Formula; Symmetry; System; Theory; Remark; Result; experiment
NbWS4; Cm, #8; 2D form, 2 layers thick; vdW-DF-cx; -; computed band-gap energy 0.00 eV; -
TiSe(100) surface; Pnma, #62; 6.4-Å-thick slab; RPBE; doubtful: it includes the strain energy of another functional's geometry; γ_surf 0.85 J m-2; -
HfTi2N3; I4/mmm, #139; -; PET-MAD-S 1.6 (machine-learned potential); -; volume per atom 10.4 Å³ per atom; -
Ti4HgPbC2; P-6m2, #187; neutral V_Ti (site 2 of 2), 32 atoms/cell; AM05; -; N(E) within ~0.4 eV of EF 0.532 states/eV per atom; -
WC; Cmcm; (001) surface, 8.9 Å film; GGA-PBEsol; -; electron work function 4.72 eV; WC (P-6m2): work function 4.3 eV (approximate value)
YSc2N3; P-3m1, #164; -; GGA-PBEsol; -; volume per atom 12.2 Å³ per atom; -
bcc W; -; Nb_W, with 3.12% niobium; GGA-PBEsol; -; N(E) within ~0.4 eV of EF 0.452 states/eV per atom; -
GeSi2N4; Cc; -; B3LYP; -; computed band-gap energy 5.42 eV; -